According to rev-vdW-DF2, cyclo[BBB] adsorbed on Mo(110) has a sum of net atomic Bader charges over the adsorbate of -1.24 e, a Δφ on adsorption at 1.12 nm² per adsorbate of 0.11 eV and a harmonic ν$_{max}$ of the adsorbate of 928 cm^-1.
At the rev-vdW-DF2 level, CH$_2$OH adsorbed on the Ru(0001) surface with 1.9 preadsorbed EtCp ligands per nm² (1.59 nm² cell) shows a sum of net atomic Bader charges over the adsorbate of -0.34 e, a Δφ on adsorption of -0.12 eV and a harmonic ν$_{max}$ of the adsorbate of 3460 cm^-1.
According to r²SCAN+rVV10, N2O adsorbed on bare NiAl(110) (coverage 1.08 per nm², intact) (remark: at best metastable, as a reacted form is lower in r2SCAN+rVV10) has an adsorbate charge state from Bader charge analysis (net charge, electron gain negative) of -1.81 e and a ΔΦ of 0.37 eV.
At the rev-vdW-DF2 level, cyclic C(CH3)(NCH3)N(CH3)Si adsorbed on the Ir(111) surface shows a sum of net atomic Bader charges over the adsorbate of 0.81 e, a Δφ on adsorption at 1.03 nm² per adsorbate of -1.50 eV and a harmonic ν$_{max}$ of the adsorbate of 3013 cm^-1.
At the r²SCAN+rVV10 level, SiI$_4$ on the (0001) face of low-quartz SiO$_2$ bearing 9.7 geminal silanol groups per nm² (coverage 0.70 per nm², intact) shows an adsorbate charge state from Bader charge analysis (net charge, electron gain negative) of 0.06 e and a VL shift upon adsorption of -0.06 eV.
At the r²SCAN+rVV10 level, CoCp(CO)2 adsorbed on bare Si0.5Ge0.5(100), with buckled dimers (p(2×2)) (coverage 0.82 per nm², intact) (remark: partly dissociated, with a bond stretched by over 18%; one random arrangement of the alloy) shows an adsorbate charge state from Bader charge analysis (net charge, electron gain negative) of -0.60 e and a VL shift upon adsorption of -0.58 eV.
At the rev-vdW-DF2 level, CH$_2$C(CH)CH on Si-terminated hexagonal MoSi$_2$(10$\bar{1}$1) shows a sum of net atomic Bader charges over the adsorbate of -2.29 e, a Δφ on adsorption at 1.07 nm² per adsorbate of -0.40 eV and a harmonic ν$_{max}$ of the adsorbate of 3039 cm^-1.
At the rev-vdW-DF2 level, Al(CH3CH(CH2)CH3)(N(CH3)2) adsorbed on Al-terminated Al3Ta(110) shows a sum of net atomic Bader charges over the adsorbate of -0.28 e, a Δφ on adsorption at 1.4 nm² per adsorbate of -0.46 eV and a harmonic ν$_{max}$ of the adsorbate of 2999 cm^-1.
At the r²SCAN+rVV10 level, RuCp2 adsorbed on bare monoclinic HfO2(-111) (coverage 0.76 per nm², intact) shows an adsorbate charge state from Bader charge analysis (net charge, electron gain negative) of 0.04 e and a VL shift upon adsorption of -0.64 eV.
According to r²SCAN+rVV10, CF$_2$ on clean α-Al$_2$O$_3$(0001) (coverage 0.73 per nm², intact) (remark: at best metastable, as a reacted form is lower in r2SCAN+rVV10) has an adsorbate charge state from Bader charge analysis (net charge, electron gain negative) of -0.19 e and a VL shift upon adsorption of -0.10 eV.
At the r²SCAN+rVV10 level, Si(nPr)Cl3 adsorbed on TiN(111), with a full layer of O in the places of the next N (coverage 1.08 per nm², intact) (remark: an idealized termination) shows an adsorbate charge state from Bader charge analysis (net charge, electron gain negative) of 0.02 e and a ΔΦ of 0.18 eV.